DFT results

crystal, system, functional, remark, stable charge with the Fermi level at the VBM of monoclinic HfO2 [e], stable charge with the Fermi level at the CBM of monoclinic HfO2 [e]
Hf on Si's site near the interface of monoclinic HfO2(001) on amorphous SiO2, "layer: amorphous SiO2, distance from interface 2: 0.9 Å, bonded atoms: 4 O", TASK, one site in one model; shallow levels aren't counted, 0.00, -1